Compound, Case, Theory, Remark, Result
HBr* dissociation to Br* + H* on Br-precovered (6.5 nm⁻²) Si-terminated NbSi₂(10-12), 1.53 nm² cell, RPBE//rev-vdW-DF2, the surface itself rearranges, "activation energy from the adsorbed reactant 1.09 eV; Ea,rev (from separately adsorbed products) 1.25 eV; transition-state energy referenced to the vapor-phase reactant 1.13 eV"
free-standing (100) slab of polar orthorhombic (Pca21) Hf₀.₅Zr₀.₅O₂ with 6 cation layers, "polar axis c, Hf and Zr in alternate planes, 1×2 cell, bare, doped with 1 Ta for Hf and 1 N for O per 51 Å² cell, dopants in the middle layers", r2SCAN+rVV10, not checked against measurements; the doped film is only metastable, average effective coordination number (ECN) of tantalum atoms 5.6; average Ta bond length 2.020 Å; average Bader effective charge of Ta 2.86 e; mean cation CN of N 4; average N bond length 2.150 Å; average Bader effective charge of N -1.61 e